{"compound": "reaction C2H6* → 2 CH3* on Al/Cu-terminated η2-CuAl(001) (axes b < c < a)", "method": "rev-vdW-DF2", "dTS(C–C) of the breaking bond [Å]": 2.33, "ν_imag of the transition state (magnitude, slab frozen) [cm^-1]": 596, "Q_ads^TS (Bader, net) [e]": -0.42, "zero-point energy correction to the forward activation energy [eV]": -0.17}
{"compound": "CHCC* → CH* + C2* on D0₂₃ ZrAl3(110) (Al-terminated)", "method": "rev-vdW-DF2", "dTS(C–C) of the breaking bond [Å]": 1.95, "ν_imag of the transition state (magnitude, slab frozen) [cm^-1]": 375, "Q_ads^TS (Bader, net) [e]": -3.98, "zero-point energy correction to the forward activation energy [eV]": -0.07}
{"compound": "the reaction CC(O)CHC(O)O* → OC(O)CHCO* + C* on Rh(100)", "method": "rev-vdW-DF2", "dTS(C–C) of the breaking bond [Å]": 1.93, "ν_imag of the transition state (magnitude, slab frozen) [cm^-1]": 399, "Q_ads^TS (Bader, net) [e]": -1.25, "zero-point energy correction to the forward activation energy [eV]": -0.07}
{"compound": "reaction cyclo[CCHCHCHCH]* → CHCHCHCHC* on Si-terminated HfSi(210) (axes b < c < a)", "method": "rev-vdW-DF2", "remark": "a much lower path may exist", "dTS(C–C) of the breaking bond [Å]": 2.06, "ν_imag of the transition state (magnitude, slab frozen) [cm^-1]": 432, "Q_ads^TS (Bader, net) [e]": -1.96, "zero-point energy correction to the forward activation energy [eV]": -0.13}
{"compound": "surface reaction CHCHCH(a) → C2H2(a) + CH(a) on NiSi(010) terminated by both Ni and Si atoms (cell with b < a < c)", "method": "rev-vdW-DF2", "remark": "the barrier may be too low, as DFT didn't follow the whole path", "dTS(C–C) of the breaking bond [Å]": 2.10, "ν_imag of the transition state (magnitude, slab frozen) [cm^-1]": 255, "Q_ads^TS (Bader, net) [e]": -2.23, "zero-point energy correction to the forward activation energy [eV]": -0.07}
{"compound": "the reaction C6H6* → CHCHCHCHCHCH* on Pt(111)", "method": "rev-vdW-DF2", "dTS(C–C) of the breaking bond [Å]": 2.07, "ν_imag of the transition state (magnitude, slab frozen) [cm^-1]": 418, "Q_ads^TS (Bader, net) [e]": 0.05, "zero-point energy correction to the forward activation energy [eV]": -0.10}